We ran hybrid DFT (HSE06) on Ru6TaMo5Ni4 (Fmm2) (remark: doubtful: it includes the strain energy of another functional's geometry) and found that its heat of formation is 0.10 eV/atom.
We ran DFT-PBEsol on Sc2ZnN (Cmcm, no. 63) and found that its heat of formation is -1.22 eV/atom.